First-principles data

Crystal & Symmetry & System & Theory & Result \\
\hline
chromium(III) carbodiimide (Cr₂(CN₂)₃) & R3̄c, no. 167 & (101̄1) face, outermost layer N, subsurface CN & r2SCAN meta-GGA & offset of occupied surface levels above the VB edge 0.76 eV; energy of the lowest unoccupied surface state below the CBM 0.27 eV; isotropic surface stress f (tensile positive) -0.2 N/m \\
zinc aluminum sulfide (ZnAl₂S₄) & I4̄, no. 82 & (110) face, outermost layer a half layer of AlS₂, subsurface ZnAlS₂ & r2SCAN meta-GGA & offset of occupied surface levels above the VB edge 0.75 eV; isotropic surface stress f (tensile positive) 0.5 N/m \\
yttrium dititanate (Y₂Ti₂O₇) & C2/m, no. 12 & (010) face, outermost layer Y, subsurface 2 O & r2SCAN meta-GGA & offset of occupied surface levels above the VB edge 0.25 eV; isotropic surface stress f (tensile positive) -0.1 N/m \\
bismuth selenide bromide (BiSeBr) & Pnma, no. 62 & (101) face, outermost layer Br, subsurface Br and Bi & r²SCAN+rVV10 & offset of occupied surface levels above the VB edge 0.14 eV; isotropic surface stress f (tensile positive) -0.2 N/m \\